Task: estimate the r2SCAN+rVV10 result for monoclinic P21/c HfO2 with 3.12% cation-site Ba doping and 1.56% of O sites vacant for charge compensation (in-plane cell vectors of the polar phase's (001) plane scaled by -1% biaxial strain, own orientation of lowest energy, one special quasi-random Hf31BaO63 cell) (remark: not checked against measurements).
Answer: energy relative to the polar Pca21 film -21.8 meV per formula unit

Task: estimate the r²SCAN result for ZrO2 in the tetragonal P42/nmc phase with 6.25% cerium substitution on the cation sublattice (in-plane cell vectors of the polar phase's (111) plane scaled by -2% biaxial strain, own orientation of lowest energy, one special quasi-random Zr30Ce2O64 cell) (remark: the same calculation in r2SCAN+rVV10 missed its lab check; the tetragonal cell has distorted in this method).
Answer: energy relative to the polar Pca21 film -2.5 meV per formula unit